Calculated properties

[PBEsol+DMFT] Ga₂MnBaGe (P2/m), arsenic incorporated on the germanium sublattice, 1 in every 6 substituted: largest long-lived d-shell local moment in the paramagnetic state = 0.625 Bohr magnetons, maximum equal-time d-shell moment = 2.067 Bohr magnetons
[PBEsol+DMFT] Mn₄Sc₄Si₃Ge (Pm): largest long-lived d-shell local moment in the paramagnetic state = 3.023 Bohr magnetons, maximum equal-time d-shell moment = 3.312 Bohr magnetons
[PBEsol+DMFT] Ir₃Cr (Pm-3m), gold incorporated on the iridium sublattice, 1 in every 24 substituted: largest long-lived d-shell local moment in the paramagnetic state = 1.466 Bohr magnetons, maximum equal-time d-shell moment = 2.473 Bohr magnetons
[PBEsol+DMFT] AlPtCo₅Mo (Amm2), neutral cobalt on the molybdenum site, 32 atoms per supercell: largest long-lived d-shell local moment in the paramagnetic state = 0.836 Bohr magnetons, maximum equal-time d-shell moment = 1.781 Bohr magnetons
[PBEsol+DMFT] AlN (Fm-3m), Cr substituting for Al, 1 in 27: largest long-lived d-shell local moment in the paramagnetic state = 2.897 Bohr magnetons, maximum equal-time d-shell moment = 3.084 Bohr magnetons
[PBEsol+DMFT] FeNaO₆I (P312): largest long-lived d-shell local moment in the paramagnetic state = 2.089 Bohr magnetons, maximum equal-time d-shell moment = 2.388 Bohr magnetons
[PBEsol+DMFT] Pt₆CrY (P4/mmm), neutral platinum vacancy (next to 8 Pt and 4 Y), 32 atoms per supercell: largest long-lived d-shell local moment in the paramagnetic state = 3.826 Bohr magnetons, maximum equal-time d-shell moment = 4.005 Bohr magnetons
[PBEsol+DMFT] 1T-PdSe2 (P-3m1): largest long-lived d-shell local moment in the paramagnetic state = 0.044 Bohr magnetons, maximum equal-time d-shell moment = 0.953 Bohr magnetons, quasiparticle mass enhancement factor m*/mb = 1.034
[PBEsol+DMFT] SnCo₂Mn (P4/mmm), neutral cobalt on the tin site, 32 atoms per supercell: largest long-lived d-shell local moment in the paramagnetic state = 3.615 Bohr magnetons, maximum equal-time d-shell moment = 3.752 Bohr magnetons
[PBEsol+DMFT] Zn₄Ag₃Co (P4/mmm), (110)-oriented surface, 8.0-Å-thick slab: largest long-lived d-shell local moment in the paramagnetic state = 1.244 Bohr magnetons, maximum equal-time d-shell moment = 1.629 Bohr magnetons, quasiparticle mass enhancement factor m*/mb = 2.989
[PBEsol+DMFT] CuMnBa₄Si₆ (Fmm2) (remark: not the ground state): largest long-lived d-shell local moment in the paramagnetic state = 3.597 Bohr magnetons, maximum equal-time d-shell moment = 3.697 Bohr magnetons
[PBEsol+DMFT] delafossite InAgO₂, chromium incorporated on the silver sublattice, 25% Cr-doped: largest long-lived d-shell local moment in the paramagnetic state = 4.712 Bohr magnetons, maximum equal-time d-shell moment = 4.743 Bohr magnetons